{"formula": "Rb2KHoF6", "sg": "P21/c", "xc": "r²SCAN shifted to the HSE06 gap", "remark": "4f levels left out", "direct optical absorption onset E_onset at 1 μm⁻¹ [eV]": 8.74, "theoretical absorption onset energy minus bandgap [eV]": 0.11, "direct optical absorption onset E_onset at 10 μm⁻¹ [eV]": 9.55, "α_direct at λ = 589 nm [per μm]": 0.00, "photovoltaic efficiency limit of a 0.5 μm film from direct optical transitions [%]": 0.0}
{"formula": "Sr2HgO2At2", "sg": "C2/m, No. 12", "xc": "r²SCAN+rVV10 shifted to the HSE06 gap", "direct optical absorption onset E_onset at 1 μm⁻¹ [eV]": 3.45, "theoretical absorption onset energy minus bandgap [eV]": 0.53, "direct optical absorption onset E_onset at 10 μm⁻¹ [eV]": 4.17, "α_direct at λ = 589 nm [per μm]": 0.00, "photovoltaic efficiency limit of a 0.5 μm film from direct optical transitions [%]": 1.2}
{"formula": "Ga7AlO12", "sg": "P-1", "xc": "r²SCAN shifted to the HSE06 gap", "direct optical absorption onset E_onset at 1 μm⁻¹ [eV]": 4.50, "theoretical absorption onset energy minus bandgap [eV]": 0.12, "direct optical absorption onset E_onset at 10 μm⁻¹ [eV]": 5.57, "α_direct at λ = 589 nm [per μm]": 0.00, "photovoltaic efficiency limit of a 0.5 μm film from direct optical transitions [%]": 0.0}
{"formula": "Sr3Ca2(PO4)3F", "sg": "P1, No. 1", "xc": "r²SCAN shifted to the HSE06 gap", "direct optical absorption onset E_onset at 1 μm⁻¹ [eV]": 8.14, "theoretical absorption onset energy minus bandgap [eV]": 0.88, "direct optical absorption onset E_onset at 10 μm⁻¹ [eV]": 8.52, "α_direct at λ = 589 nm [per μm]": 0.00, "photovoltaic efficiency limit of a 0.5 μm film from direct optical transitions [%]": 0.0}
{"formula": "LiPbP3O9", "sg": "P-1, No. 2", "xc": "r²SCAN shifted to the HSE06 gap with spin–orbit coupling", "direct optical absorption onset E_onset at 1 μm⁻¹ [eV]": 5.72, "theoretical absorption onset energy minus bandgap [eV]": 0.09, "direct optical absorption onset E_onset at 10 μm⁻¹ [eV]": 5.86, "α_direct at λ = 589 nm [per μm]": 0.00, "photovoltaic efficiency limit of a 0.5 μm film from direct optical transitions [%]": 0.0}
{"formula": "Ga2GeS4", "sg": "Cccm, No. 66", "xc": "r²SCAN shifted to the HSE06 gap", "direct optical absorption onset E_onset at 1 μm⁻¹ [eV]": 2.98, "theoretical absorption onset energy minus bandgap [eV]": 0.20, "direct optical absorption onset E_onset at 10 μm⁻¹ [eV]": 3.10, "α_direct at λ = 589 nm [per μm]": 0.00, "photovoltaic efficiency limit of a 0.5 μm film from direct optical transitions [%]": 4.7}
{"formula": "NiCrO4", "sg": "C2/m", "xc": "r²SCAN+U shifted to the HSE06 gap", "direct optical absorption onset E_onset at 1 μm⁻¹ [eV]": 3.39, "theoretical absorption onset energy minus bandgap [eV]": 0.20, "direct optical absorption onset E_onset at 10 μm⁻¹ [eV]": 3.58, "α_direct at λ = 589 nm [per μm]": 0.00, "photovoltaic efficiency limit of a 0.5 μm film from direct optical transitions [%]": 1.7}
{"formula": "C4H14O8P2Zn", "sg": "C2/c, No. 15", "xc": "r²SCAN+rVV10 shifted to the HSE06 gap", "direct optical absorption onset E_onset at 1 μm⁻¹ [eV]": 7.29, "theoretical absorption onset energy minus bandgap [eV]": 0.11, "direct optical absorption onset E_onset at 10 μm⁻¹ [eV]": 7.96, "α_direct at λ = 589 nm [per μm]": 0.00, "photovoltaic efficiency limit of a 0.5 μm film from direct optical transitions [%]": 0.0}